Computed values

According to optB88-vdW//r2SCAN+rVV10, the reaction O-H* + Ru(EtCp)(NC4H4) → O-Ru(EtCp)* + pyrrole (Ru(EtCp)(NC4H4) = (ethylcyclopentadienyl)(pyrrolyl)ruthenium) on a-WO₃ with 4.1 OH/nm² (W native oxide model) (slab cell with a surface area of 1.46 nm²) (remark: r2SCAN+rVV10 missed its lab check on barriers; one patch of a glass that a learned potential made) has a transition-state energy relative to the adsorbed state of 0.40 eV and a saddle-point energy relative to the isolated reactants of -1.22 eV.
At the LAK + Landauer transport level, the Σ3 (112) symmetric tilt grain boundary about the [11̄0] axis in CsCl-type RuAl, with Mo substituting for Ru (segregant areal density 2.29 nm^-2) (remark: the same calculation in r2SCAN missed its lab check on pure metals' clean boundaries; may not be converged) shows an increase in resistance-area product over the clean boundary of 0.319 fΩ m², a resistance-area product of 1.02 fΩ m², a 1 − T̄ (T̄ = mean electron transmission probability) of 58.1 % and a Landauer–Büttiker conductance per unit area of 0.5718 ×10¹⁵ S/m².
According to HSE06, Pt incorporated on the In sublattice (Pt_In) in ZnInGaO₄ (No. 160) (ordered structure, +1 charge state) (remark: its small supercell probably lowers the symmetry) has a Pt-O bond length (6 nearest O atoms) of 2.04 Å and a spring constant along the Pt–O axis for each of the 6 nearest O atoms of 10.2 eV/Å².
According to r2SCAN, the face-centred cubic Ir(111) / O / face-centred cubic Ir(111) stack with O at 6.9 × 10¹⁴ cm⁻² (written bottom/top, close-packed rows ∥, the two leads aligned with each other) (remark: an idealized interface) has a Q_Bader/A of the O of -5.8 e/nm².
At the transition-state theory on optB88-vdW//r2SCAN+rVV10 level, the reaction O-H* + Si2Cl6 → O-Si(SiCl3)Cl2* + HCl at a full inhibitor layer of (dimethylamino)trimethylsilane (bound by SiMe3(NMe2) + H* → SiC3H9* + C2H7N; 2.8 per nm²) on amorphous SiO₂ surface with an OH density of 4.1 nm⁻² (surface cell area 1.45 nm², p = 10 Pa) (remark: not checked against measurements; one patch of a glass that a learned potential made; the slab has a lower form; with estimated vibrations) shows a decadic logarithm of the rate coefficient in s⁻¹ for reaction out of the adsorbed state at 400 °C of -7.1.
According to transition-state theory on r2SCAN+rVV10, tetraisopropoxohafnium adsorbed on a full inhibitor layer of bis(dimethylamino)dimethylsilane (bound by SiMe2(NMe2)2 → SiC4H12N* + C2H6N*; 1.3 per nm²) on clean W(110) surface (slab cell with a surface area of 1.48 nm²) (remark: not checked against measurements; with estimated vibrations) has an Arrhenius activation energy E_a,des for desorption of the intact molecule, T = 250 °C of 0.86 eV, a log10 of the frequency factor for molecular desorption in s⁻¹ at 250 °C of 19.9, a log10 of the rate constant for non-dissociative desorption in s⁻¹ at 150 °C of 9.6, a log10 of the rate constant for non-dissociative desorption in s⁻¹ at 250 °C of 11.6 and a log10 of the rate constant for non-dissociative desorption in s⁻¹ at 350 °C of 12.9.
According to r2SCAN-D4//ωB97X-D3(BJ), cleavage of the C₂F₃–I bond in gas-phase C₂F₃I (parent molecule: trifluoroiodoethylene) (remark: not checked against measurements) has a BDE at 0 K of 2.77 eV.
According to optB88-vdW//rev-vdW-DF2, MoO(C₆H₆)* → MoO* + C₆H₆* on Mo(110) (remark: the same calculation in rev-vdW-DF2 missed its lab check; the saddle has no imaginary mode on a rigid slab) has an energy barrier for the surface reaction from the adsorbed initial state of 0.58 eV.